Task: estimate the rev-vdW-DF2//r²SCAN+rVV10 result for the etch step *HfF5 + *O + HF(g) + H2O(g) → *HfF5-F + *O-H + H2O(g) (HF splitting its H-F bond over HfF5 and O, with H2O as the proton's relay) on a-HfO2 with 6.7 F/nm² (at a site where one Hf atom starts bonded to F at 1.89, F at 2.06, F at 2.09, F at 2.15, F at 2.16, O at 1.96 Å, 1.19 nm² cell) (remark: not checked against measurements; an adsorbed atom ends beneath the surface; one patch of a glass that a learned potential made; one site of one small amorphous model; the surface is metastable, as it has a lower form).
Answer: lowest reaction energy found among the sites, separated reactants to separated products -0.67 eV

Q: What does RPBE//r²SCAN+rVV10 give for the etch step (*Ge)GeF3 + Br2(g) → *GeBr + GeBrF3(g) (Br2 breaking the last Ge-Ge back bond; once the site has reacted with 2 F2) on Ge(110) whose top-layer Ge atoms each carry one F (1.36 nm^2 surface supercell) (remark: not checked against measurements)?
A: The energy change of reaction, separated reactants to products after desorption is -2.71 eV.

Q: What does r²SCAN+rVV10//rev-vdW-DF2 give for detachment of the cod ligand from Pt(CH3)(cod)* on Pt(111), with cod staying adsorbed (cod: 1,5-cyclooctadiene) (remark: this method puts whole depositions too far uphill)?
A: The reaction energy with each species adsorbed separately is -0.10 eV.

Q: What does RPBE//rev-vdW-DF2 give for the reaction cyclo[CCCHCHCH]* → CCHCHCHC* on Rh(100) (remark: not checked against measurements)?
A: The reaction energy with each species adsorbed separately is -0.59 eV.